[DFT (r2SCAN)] La12ZnSn3 [P4/mmm]: total magnetic moment per atom = 0.13 μB per atom
[r2SCAN+U+rVV10] CuClF [Pmmn, no. 59]: total magnetic moment per atom = 0.00 μB per atom
[DFT (r2SCAN)] TaFeRhAl [F-43m, no. 216]: total magnetic moment per atom = 0.00 μB per atom
[DFT (r2SCAN)] Ag4PaF10 [I4/m, no. 87]: total magnetic moment per atom = 0.07 μB per atom
[DFT (r2SCAN)] YCoZn [Pnma]: total magnetic moment per atom = 0.00 μB per atom
[r2SCAN+U] CaFe2Si4O12 [C2, no. 5]: total magnetic moment per atom = 0.00 μB per atom
[r2SCAN+rVV10] Cs3Sc2US6 [C2/m, no. 12]: total magnetic moment per atom = 0.25 μB per atom
[r2SCAN+U+rVV10] VOCl (vanadium(III) oxychloride) [Pmmn, no. 59]: total magnetic moment per atom = 0.00 μB per atom
[r2SCAN+U] CaNiMoO(PO4)2 [Pnma, no. 62]: total magnetic moment per atom = 0.00 μB per atom
[DFT (r2SCAN)] MnFeZn2 [P4mm, no. 99]: total magnetic moment per atom = 1.59 μB per atom
[DFT (r2SCAN)] VCoGa2 [P4/mmm]: total magnetic moment per atom = 0.00 μB per atom
[DFT (r2SCAN)] La3YIr2 [C2/m, no. 12]: total magnetic moment per atom = 0.05 μB per atom
[r2SCAN+U] CsRbNpF6 [P-31c, no. 163]: total magnetic moment per atom = 0.33 μB per atom
[DFT (r2SCAN)] La3MnAl3Sn2 [P-62m]: total magnetic moment per atom = 0.00 μB per atom
[DFT (r2SCAN)] YMnRhGe2 [I-4m2, no. 119]: total magnetic moment per atom = 0.00 μB per atom
[r2SCAN+rVV10] Rb2CeSnSe4 [P2/m, no. 10]: total magnetic moment per atom = 0.00 μB per atom
[DFT (r2SCAN)] Ti2IrPdGa2 [P-6m2, no. 187]: total magnetic moment per atom = 0.00 μB per atom
[r2SCAN+U] CoAl4B2O10 [P21/c, no. 14]: total magnetic moment per atom = 0.18 μB per atom
[DFT (r2SCAN)] Cu2AsO4 [I41/amd, no. 141]: total magnetic moment per atom = 0.14 μB per atom
[r2SCAN+U] Sr2MnIrO6 [I4/m, no. 87]: total magnetic moment per atom = 0.00 μB per atom
[DFT (r2SCAN)] V4CrAl3 [Pmmn, no. 59]: total magnetic moment per atom = 0.00 μB per atom
[r2SCAN+rVV10] CoVTe2 [Cmce, no. 64]: total magnetic moment per atom = 0.00 μB per atom
[DFT (r2SCAN)] Ba20Ru11IrO48 [Pm, no. 6]: total magnetic moment per atom = 0.01 μB per atom
[DFT (r2SCAN)] AgCr2S4 [C2/m, no. 12]: total magnetic moment per atom = 0.73 μB per atom
[r2SCAN+U+rVV10] BaMnCl6 [C2/c, no. 15]: total magnetic moment per atom = 0.38 μB per atom
[DFT (r2SCAN)] La4Y15Sc [P4/mmm]: total magnetic moment per atom = 0.00 μB per atom
[r2SCAN+U] Na2CeCuF8 [P-1]: total magnetic moment per atom = 0.08 μB per atom
[DFT (r2SCAN)] Fe2NiPt [P4/mmm, no. 123]: total magnetic moment per atom = 1.78 μB per atom
[DFT (r2SCAN)] LaTiGe [I4/mmm, no. 139]: total magnetic moment per atom = 0.68 μB per atom
[r2SCAN+U] NiMnTeO6 [P42nm, no. 102]: total magnetic moment per atom = 0.56 μB per atom
[r2SCAN+U] FeF2 [Pbca]: total magnetic moment per atom = 0.00 μB per atom; vs experiment: FeF2 (amorphous): saturation moment per atom 1.3 μB (film, approximate; saturated at high field, below 21 K, magnetization)
[DFT (r2SCAN)] Cr3Ga4 [C2/m]: total magnetic moment per atom = 0.00 μB per atom